Computed values

r2SCAN predicts that tetragonal LiY<sub>2</sub>Mg<sub>10</sub>Si (P4/nmm, no. 129) has a bulk modulus K of 44 GPa.

r2SCAN predicts that tetragonal BaSrRu<sub>4</sub>As<sub>4</sub> (P4/mmm, no. 123) has a bulk modulus K of 85 GPa.

r2SCAN+rVV10 predicts that orthorhombic AgMg<sub>2</sub>GaSe<sub>4</sub> (Pmn2<sub>1</sub>, no. 31) has a bulk modulus K of 55 GPa.

r2SCAN predicts that LiPd4 (I4/m) has a bulk modulus K of 143 GPa.

r2SCAN+U predicts that rhombohedral Mn<sub>2</sub>InSbO<sub>6</sub> (R3, no. 146) has a bulk modulus K of 170 GPa.

PBEsol gives BiAsO4 (P21/m) a bulk modulus K of 47 GPa.

r2SCAN gives tetragonal Li<sub>2</sub>SrRuSi (P4/nmm, no. 129) a bulk modulus K of 28 GPa.

r2SCAN+rVV10 predicts that monoclinic TiSnO<sub>4</sub> (P2/c, no. 13) has a bulk modulus K of 220 GPa.

r2SCAN+rVV10 gives monoclinic Sr<sub>11</sub>Sb<sub>4</sub>Te<sub>5</sub> (Cc, no. 9) a bulk modulus K of 34 GPa.

r2SCAN+rVV10 predicts that monoclinic K<sub>6</sub>Ba<sub>6</sub>In<sub>5</sub>AlP<sub>12</sub> (P2/c, no. 13) has a bulk modulus K of 35 GPa.

r2SCAN predicts that BaCa3Os6Si6 (P4mm) has a bulk modulus K of 43 GPa.

r2SCAN+rVV10 gives tetragonal KLi<sub>2</sub>Ba<sub>2</sub>F<sub>7</sub> (I4/mmm, no. 139) a bulk modulus K of 58 GPa.

r2SCAN predicts that Ti4VN5 (P63/mmc) has a bulk modulus K of 276 GPa.

r2SCAN+rVV10 predicts that monoclinic Zn<sub>3</sub>Te<sub>2</sub>Se (Cc, no. 9) has a bulk modulus K of 57 GPa.

r2SCAN gives monoclinic Ca<sub>4</sub>Cd<sub>3</sub>ZnHf<sub>8</sub>O<sub>24</sub> (Pm, no. 6) a bulk modulus K of 175 GPa.

r2SCAN predicts that cubic MgIr<sub>2</sub>Al (Fm-3m, no. 225) has a bulk modulus K of 208 GPa.

r2SCAN predicts that orthorhombic SrCaMgSi<sub>2</sub>O<sub>7</sub> (Cmm2, no. 35) has a bulk modulus K of 95 GPa.

r2SCAN+rVV10 predicts that orthorhombic Y<sub>2</sub>GaTe (Cmcm, no. 63) has a bulk modulus K of 69 GPa.

r2SCAN+U+rVV10 predicts that hexagonal Ag<sub>2</sub>MnTeO<sub>6</sub> (P6<sub>3</sub>22, no. 182) has a bulk modulus K of 124 GPa.

r2SCAN gives Be2GeSiN4 (Pc) a bulk modulus K of 217 GPa.

r2SCAN gives trigonal bismuth uranate (Bi<sub>2</sub>UO<sub>6</sub>) (P-3m1, no. 164) a bulk modulus K of 161 GPa.

r2SCAN+rVV10 predicts that orthorhombic carbon subsulfide (C<sub>3</sub>S<sub>2</sub>) (Cmce, no. 64) has a bulk modulus K of 8 GPa.

r2SCAN+rVV10 gives triclinic Ca<sub>2</sub>Y<sub>2</sub>HfSi<sub>3</sub>O<sub>13</sub> (P-1, no. 2) a bulk modulus K of 113 GPa.

r2SCAN gives monoclinic Rb<sub>3</sub>Bi<sub>2</sub>(PO<sub>4</sub>)<sub>3</sub> (C2/c, no. 15) a bulk modulus K of 47 GPa.